{"formula": "NaLiSc2Te4", "sg": "Cccm", "xc": "hybrid DFT (HSE06)", "computed minimum direct band gap [eV]": 1.26, "bandgap calculated with spin–orbit coupling (SOC) [eV]": 0.94}
{"formula": "HfV11O30", "sg": "Pm", "xc": "r2SCAN+U", "calculated density [g cm⁻³]": 3.76, "formation energy ΔEcp relative to the most competing phases [meV atom⁻¹]": 65}
{"formula": "YO", "sg": "P-3m1", "xc": "r2SCAN, for its lowest face", "γs [J/m²]": 0.83, "ionization potential of the surface [eV]": 3.06}
{"formula": "famatinite Ga3AlAs4", "case": "start: r²SCAN", "xc": "G₀W₀@r2SCAN", "G0W0-corrected r2SCAN minimum direct band gap [eV]": 1.84, "ΔEg (direct minus fundamental, G0W0 from r²SCAN) [eV]": 0.00, "measured": "Ga0.75Al0.25As (alloy, F-43m): band gap = 1.81 eV (film, 300 K, direct, reflectivity)"}
{"formula": "Ag2TiTe3", "sg": "C2/m", "case": "(130) slab", "xc": "r2SCAN+rVV10", "remark": "perhaps lowered by a distortion", "specific surface energy [J/m²]": 0.24}
{"formula": "Hf2GeSiO8", "sg": "I-4", "xc": "hybrid DFT (HSE06)", "computed minimum direct band gap [eV]": 6.65}
{"formula": "LaInSbN", "sg": "R3m", "xc": "DFT (r2SCAN)", "computed bandgap energy [eV]": 1.13}
{"formula": "full-Heusler Co2CrGe", "xc": "DFT (r2SCAN)", "enthalpy of formation [eV/atom]": -0.10}
{"formula": "chalcopyrite CuAlS2", "case": "Be on the Al site", "xc": "the study of a defect in DD-RSH-CAM (with r2SCAN+rVV10's lattice and size correction)", "EA − E_VBM of the defect (DD-RSH-CAM) [eV]": 1.38, "min(ET − EV, EC − ET) for the deepest defect level in DD-RSH-CAM [eV]": 1.38}
{"formula": "Na2CuSb", "sg": "Cmcm", "case": "(310) slab", "xc": "r2SCAN+rVV10", "remark": "perhaps lowered by a distortion", "specific surface energy [J/m²]": 0.58}
{"formula": "ThHf2S6", "sg": "P-31m", "case": "element: S", "xc": "r2SCAN+D4", "S vacancy formation energy E_vac at the surface [eV]": 4.51}
{"formula": "Li2V7Si4S16", "sg": "P1", "xc": "r2SCAN+rVV10", "mean atomic volume [Å^3/atom]": 18.1}
{"formula": "Y2PtGe6", "sg": "Cmce", "xc": "DFT (r2SCAN)", "shear modulus [GPa]": 66, "Young's modulus [GPa]": 162}
{"formula": "LiCu3Ge2O6", "sg": "C2/m", "xc": "hybrid DFT (HSE06)", "enthalpy of formation [eV/atom]": -1.36}
{"formula": "Sn2GeO6", "sg": "Pbcn", "case": "(021) slab", "xc": "r2SCAN+rVV10", "specific surface energy [J/m²]": 1.74}
{"formula": "alpha-AlAsO4", "xc": "DD-RSH-CAM with spin-orbit coupling", "computed difference between the lowest direct and fundamental band gaps (E_dir − Eg) in DD-RSH-CAM [eV]": 0.08}
{"formula": "Sr4NiOsO8", "sg": "Cmmm", "case": "(110) slab", "xc": "DFT (r2SCAN)", "specific surface energy [J/m²]": 0.92}
{"formula": "BaZnSi", "sg": "P63/mmc", "xc": "DFT (r2SCAN)", "calculated density [g cm⁻³]": 4.75, "formation energy ΔEcp relative to the most competing phases [meV atom⁻¹]": -31, "cohesive energy [eV/atom]": 3.19, "total DOS at the Fermi energy [per eV per atom]": 0.20}
{"formula": "Mn3GaN", "sg": "Pm-3m", "xc": "DFT (r2SCAN)", "magnetic moment per atom [μB/atom]": 0.69}
{"formula": "IrSiP", "sg": "Pmn21", "xc": "DFT (r2SCAN)", "calculated density [g cm⁻³]": 9.17, "formation energy ΔEcp relative to the most competing phases [meV atom⁻¹]": 83, "cohesive energy [eV/atom]": 5.69}
{"formula": "Na2ZnSe2", "sg": "Ibam", "case": "(101) surface", "xc": "DFT (r2SCAN)", "specific surface energy [J/m²]": 0.37}
{"formula": "Mg2HgTe3", "sg": "Cc", "xc": "hybrid DFT (HSE06)", "computed bandgap energy [eV]": 2.07}
{"formula": "CaMoO4", "sg": "I41/amd", "xc": "DFT (r2SCAN)", "bulk modulus B [GPa]": 80, "measured": "CaMoO4 (I41/a): bulk modulus = 83 GPa"}
{"formula": "NaNi2CoO4", "sg": "P21/m", "xc": "r2SCAN+U+rVV10", "enthalpy of formation [eV/atom]": -1.34}
{"formula": "GaAl4N5", "sg": "P63mc", "case": "(10-10) slab", "xc": "r2SCAN+rVV10", "VBM depth below vacuum [eV]": 5.69}
{"formula": "TaReO6", "sg": "P21", "case": "(001) slab", "xc": "DFT (r2SCAN)", "specific surface energy [J/m²]": 0.32}
{"formula": "Pb2Ta2O7", "sg": "Cmc21", "xc": "r2SCAN+rVV10", "enthalpy of formation [eV/atom]": -2.54}
{"formula": "Zr2Co5AlB2", "sg": "P4/mbm", "case": "(410) slab", "xc": "DFT (r2SCAN)", "specific surface energy [J/m²]": 2.74}
{"formula": "Mg2PtAl", "sg": "P63/mmc", "xc": "DFT (r2SCAN)", "bulk modulus B [GPa]": 97}
{"formula": "Al2Ge3O9", "sg": "P2/m", "xc": "hybrid DFT (HSE06)", "computed bandgap energy [eV]": 4.49}
{"formula": "MgZn3Te4", "sg": "I-42m", "xc": "r2SCAN+rVV10", "calculated density [g cm⁻³]": 5.15, "formation energy ΔEcp relative to the most competing phases [meV atom⁻¹]": 13, "cohesive energy [eV/atom]": 2.74}
{"formula": "PtZn3", "sg": "Pm-3n", "xc": "DFT (r2SCAN)", "magnetic moment per atom [μB/atom]": 0.00}